antiperovskite Co$_{4}$N, magnetic moments reversed on every other (111) plane
functional: vdW-DF-cx
calculated VBM–CBM gap: 0.0 eV

rutile ZnF$_{2}$ (P4$_{2}$/mnm, tetragonal), under biaxial strain of +1.6% in the (001) plane
functional: DFT-PBE
softest optical mode frequency at q = 0 (negative if unstable): 74.55 cm-1